Formula & Symmetry & Case & Theory & Remark & Result & experiment \\
\hline
rock-salt CdS & Fm-3m & - & PET-OMat-S+D3(BJ) (machine-learned potential) & - & ΔE$_f$ -0.64 eV/atom & CdS (P63mc): formation enthalpy -34.6 kcal/mol (291 K) \\
RhMnS$_4$ (010) & P2$_1$/c & 8.2 Å thick layer & DFT-PBEsol & doubtful & mean density of states in a window of roughly ±0.2 eV centred on E$_F$ 0.482 states/eV per atom & - \\